Computed values

a freestanding (010)-oriented film of θ-phase Al2O3 (C2/m, 10 cation layers thick) (indexed on a 11.8 × 2.9 × 5.6 Å cell, with 3 H2O taken up on each face per 64 Å² cell) was studied in r2SCAN+rVV10 (remark: not checked against measurements), where its mean bond length of OH bound to 2 cations (at the surface) equals 1.85 Å and its mean Bader charge of OH bound to 2 cations (at the surface) equals -0.87 e.